Calculated properties

| Crystal | Symmetry | Theory | Result |
|---|---|---|---|
| Pd15P2 | R-3 | r²SCAN | average QTAIM charge of Pd -0.06 e; average QTAIM charge of P 0.43 e |
| Ag4Pt7 | Cm | r²SCAN | average QTAIM charge of Pt -0.14 e; average QTAIM charge of Ag 0.24 e |
| Rh3TiHf2 | P-3m1 | r²SCAN | average QTAIM charge of Hf 1.62 e; average QTAIM charge of Ti 1.43 e; average QTAIM charge of Rh -1.56 e |
| AuSr2P | P21/m | r²SCAN+rVV10 | average QTAIM charge of Sr 1.41 e; average QTAIM charge of Au -1.12 e; average QTAIM charge of P -1.70 e |
| NbGe | P213 | r²SCAN | average QTAIM charge of Nb 0.86 e; average QTAIM charge of Ge -0.86 e |
| RbLiMn2I8 | P-3 | r²SCAN+U+rVV10 | average QTAIM charge of Rb 0.87 e; average QTAIM charge of Li 0.90 e; average QTAIM charge of Mn 1.15 e; average QTAIM charge of I -0.51 e |
| Ag2Pd5Ta | I4/mmm | r²SCAN | average QTAIM charge of Ta 1.65 e; average QTAIM charge of Pd -0.35 e; average QTAIM charge of Ag 0.06 e |
| Cu3Zr2Sc | P4/mmm | r²SCAN | average QTAIM charge of Sc 1.49 e; average QTAIM charge of Zr 1.25 e; average QTAIM charge of Cu -1.33 e |
| apatite-type Cd5P3O12Cl | - | r²SCAN | average QTAIM charge of Cd 1.43 e; average QTAIM charge of P 3.86 e; average QTAIM charge of O -1.51 e; average QTAIM charge of Cl -0.61 e |
| NiTbGe2 | Cmcm | r²SCAN | average QTAIM charge of Tb 1.60 e; average QTAIM charge of Ni -0.56 e; average QTAIM charge of Ge -0.52 e |
| AcBa3Sb3 | Cc | r²SCAN+rVV10 | average QTAIM charge of Ba 1.26 e; average QTAIM charge of Ac 1.71 e; average QTAIM charge of Sb -1.82 e |
| β-Al3Dy | - | r²SCAN | average QTAIM charge of Dy 1.13 e; average QTAIM charge of Al -0.38 e |
| Ga2Pt2Ba | P4/nmm | r²SCAN | average QTAIM charge of Ba 1.31 e; average QTAIM charge of Pt -1.14 e; average QTAIM charge of Ga 0.48 e |
| Be26ULa | F432 | r²SCAN | average QTAIM charge of La 1.31 e; average QTAIM charge of U 1.31 e; average QTAIM charge of Be -0.10 e |
| Zn2NBr | Pna21 | r²SCAN | average QTAIM charge of Zn 1.07 e; average QTAIM charge of N -1.47 e; average QTAIM charge of Br -0.67 e |
| Zr2Ti3Ni2 | C2/m | r²SCAN | average QTAIM charge of Zr 1.06 e; average QTAIM charge of Ti 0.66 e; average QTAIM charge of Ni -2.05 e |